First-principles data

DFT-PBEsol predicts that diffusion of the Si self-interstitial along the coincidence interface of C54 TiSi2(001) with Si-terminated 3C-SiC(111) (surface meshes matched 3:7, azimuthal rotation 10.7°, epitaxial strains in SiC of 1.6% and 1%, Miller indices for a < b < c) (remark: the same calculation in r2SCAN missed its lab check; an idealized interface; may depend on the cell's width) has a migration barrier (along [110]) of 0.87 eV, a migration barrier (in the plane, perpendicular to [110]) of 0.87 eV, a migration barrier in the easiest direction minus the bulk's of 0.77 eV and a migration barrier in the easiest direction minus the bulk's, plus the segregation energy of 0.26 eV.

r²SCAN+rVV10//rev-vdW-DF2 predicts that the reaction CH3CH* → CH3C* + H* on Mo(110) (remark: the same calculation in rev-vdW-DF2 missed its lab check) has an activation barrier from the adsorbed reactant of 0.17 eV.

optB88-vdW//rev-vdW-DF2 gives the reaction CH3C(CH3)O* → CH3C(CH2)O* + H* on N/Ti-terminated TiN(100) (remark: not checked against measurements) a reaction energy (each species adsorbed separately) of 0.03 eV.

ωB97M-V//ωB97X-D3(BJ) predicts that the gas-phase dissociative ionization e⁻ + (CH2SiCl2)2 → C2H3Cl4Si2 (SMILES Cl[Si]1(Cl)[CH][Si](Cl)(Cl)C1) + H⁺ + 2 e⁻ (parent molecule: 1,1,3,3-tetrachloro-1,3-disilacyclobutane) (remark: not checked against measurements) has a thermochemical threshold energy at 0 K of 17.69 eV.